K4Na2SbBi [P-6m2] by PBEsol -> K$_0$ 15 GPa
rhombohedral intermetallic Co$_4$NiCu$_3$ [R$\bar{3}$m], at p = 2.5 GPa by r2SCAN -> total magnetic moment per atom 0.95 μ_B/atom